Computed values

Ga2B3P5 [Imm2, orthorhombic]
functional: PBEsol
volume per atom: 14.5 Å³/atom